DFT results

We ran DFT (r2SCAN) on interstitial B in CuAl2 (I4/mcm) (under 1 bar each of B2H6 and H2, if no compound forms) (remark: not checked against measurements) and found that its log10 of the boron solubility (atoms per host atom) at 100 °C is -8.5 and its log10 of the boron solubility (atoms per host atom) at 400 °C is -2.3.

We ran DFT (r2SCAN) on the B_i defect in TiAl (titanium monoaluminide) (No. 123) (under 1 bar each of B2H6 and H2, if no compound forms) (remark: not checked against measurements; run without spin, though r2SCAN would give the crystal moments; beyond the dilute limit, so only a formal value) and found that its log10 of the boron solubility (atoms per host atom) at 100 °C is 4.5, its log10 of the boron solubility (atoms per host atom) at 400 °C is 4.6 and its log10 of the boron solubility (atoms per host atom) at 800 °C is 4.8.

We ran RPBE on rescaled r2SCAN geometries on the B_i defect in TiAl3 (titanium trialuminide) (No. 139) (under 1 bar each of B2H6 and H2, if no compound forms) (remark: not checked against measurements; beyond the dilute limit, so only a formal value) and found that its log10 of the boron solubility (atoms per host atom) at 400 °C is -1.7 and its log10 of the boron solubility (atoms per host atom) at 800 °C is 1.0.

We ran PBEsol on rescaled r2SCAN geometries on vacancy-trapped boron in Rh (metallic rhodium) (No. 225) (vacancies in equilibrium, under 1 bar each of B2H6 and H2, if no compound forms) (remark: not checked against measurements; beyond the dilute limit, so only a formal value) and found that its log10 of the boron solubility (atoms per host atom) at 400 °C is -1.8 and its log10 of the boron solubility (atoms per host atom) at 800 °C is 1.3.

When vacancy-trapped boron in Ti (titanium) (No. 194) (vacancies in equilibrium, under 1 bar each of B2H6 and H2, if no compound forms) is calculated with PBEsol on rescaled r2SCAN geometries (remark: not checked against measurements; beyond the dilute limit, so only a formal value), the log10 of the boron solubility (atoms per host atom) at 100 °C is -0.5, the log10 of the boron solubility (atoms per host atom) at 400 °C is 2.5 and the log10 of the boron solubility (atoms per host atom) at 800 °C is 4.1.

We ran r2SCAN+rVV10 on rescaled r2SCAN geometries on vacancy-trapped boron in Al (aluminium) (No. 225) (vacancies in equilibrium, under 1 bar each of B2H6 and H2, if no compound forms) (remark: not checked against measurements) and found that its log10 of the boron solubility (atoms per host atom) at 100 °C is -20.8, its log10 of the boron solubility (atoms per host atom) at 400 °C is -8.8 and its log10 of the boron solubility (atoms per host atom) at 800 °C is -3.1.

When vacancy-trapped boron in Mo (molybdenum) (No. 229) (vacancies in equilibrium, under 1 bar each of B2H6 and H2, if no compound forms) is calculated with PBEsol on rescaled r2SCAN geometries (remark: not checked against measurements; beyond the dilute limit, so only a formal value), the log10 of the boron solubility (atoms per host atom) at 800 °C is -0.9.

When the B_i defect in RuAl (ruthenium monoaluminide) (No. 221) (under 1 bar each of B2H6 and H2, if no compound forms) is calculated with PBEsol on rescaled r2SCAN geometries (remark: not checked against measurements; beyond the dilute limit, so only a formal value), the log10 of the boron solubility (atoms per host atom) at 400 °C is -0.8 and the log10 of the boron solubility (atoms per host atom) at 800 °C is 1.5.

We ran r2SCAN+rVV10 on rescaled r2SCAN geometries on the B_i defect in TiN (titanium mononitride) (No. 225) (under 1 bar each of B2H6 and H2, if no compound forms) (remark: not checked against measurements) and found that its log10 of the boron solubility (atoms per host atom) at 100 °C is -65.6, its log10 of the boron solubility (atoms per host atom) at 400 °C is -33.9 and its log10 of the boron solubility (atoms per host atom) at 800 °C is -19.1.

When interstitial B in Al3Sc (Pm-3m) (under 1 bar each of B2H6 and H2, if no compound forms) is calculated with DFT (r2SCAN) (remark: not checked against measurements; beyond the dilute limit, so only a formal value), the log10 of the boron solubility (atoms per host atom) at 800 °C is -1.9.

We ran DFT (r2SCAN) on the B_i defect in TiSi (titanium monosilicide) (No. 62) (under 1 bar each of B2H6 and H2, if no compound forms) (remark: not checked against measurements; beyond the dilute limit, so only a formal value) and found that its log10 of the boron solubility (atoms per host atom) at 800 °C is -1.4.

When interstitial B in RhAl (Pm-3m) (under 1 bar each of B2H6 and H2, if no compound forms) is calculated with r2SCAN+rVV10 on rescaled r2SCAN geometries (remark: not checked against measurements), the log10 of the boron solubility (atoms per host atom) at 100 °C is -48.1, the log10 of the boron solubility (atoms per host atom) at 400 °C is -24.3 and the log10 of the boron solubility (atoms per host atom) at 800 °C is -13.2.

We ran PBEsol on rescaled r2SCAN geometries on the B_i defect in NiSi (nickel monosilicide) (No. 62) (under 1 bar each of B2H6 and H2, if no compound forms) (remark: not checked against measurements) and found that its log10 of the boron solubility (atoms per host atom) at 100 °C is -19.5, its log10 of the boron solubility (atoms per host atom) at 400 °C is -8.5 and its log10 of the boron solubility (atoms per host atom) at 800 °C is -3.4.

We ran PBEsol on rescaled r2SCAN geometries on the B_i defect in Ni3Al (trinickel aluminide) (No. 221) (under 1 bar each of B2H6 and H2, if no compound forms) (remark: not checked against measurements; run without spin, though r2SCAN would give the crystal moments; beyond the dilute limit, so only a formal value) and found that its log10 of the boron solubility (atoms per host atom) at 100 °C is 19.5, its log10 of the boron solubility (atoms per host atom) at 400 °C is 12.7 and its log10 of the boron solubility (atoms per host atom) at 800 °C is 9.7.

When interstitial B in Co (P63/mmc) (ferromagnetic, under 1 bar each of B2H6 and H2, if no compound forms) is calculated with RPBE (remark: this method missed its lab check on heats of solution; beyond the dilute limit, so only a formal value), the log10 of the boron solubility (atoms per host atom) at 400 °C is 0.9 and the log10 of the boron solubility (atoms per host atom) at 800 °C is 2.5.

We ran PBEsol on rescaled r2SCAN geometries on vacancy-trapped boron in Ir (iridium) (No. 225) (vacancies in equilibrium, under 1 bar each of B2H6 and H2, if no compound forms) (remark: not checked against measurements) and found that its log10 of the boron solubility (atoms per host atom) at 100 °C is -14.4 and its log10 of the boron solubility (atoms per host atom) at 400 °C is -5.3.